We ran PET-OMat-S (machine-learned potential) on the vacancy-ordered double perovskite Cl₆Cs₂Sn (111) surface [Fm-3m, No. 225] (t_film = 17.9 Å) and found that its surface energy γ is 0.04 J/m^2. We ran DFT (PBEsol) on the (100) surface of Au5CuSn6 [C2/m] (19.8 Å film) and found that its surface energy γ is 0.80 J/m^2.